Simulation summary

VIr4Ni3 (I4/mmm) / HSE / theoretical VBM–CBM gap 0.00 eV